RPA@PBEsol run on V2Co5Ni (space group I4/mmm) (remark: doubtful: it includes the strain energy of another functional's geometry) finished: ΔE_f = -0.1 eV atom⁻¹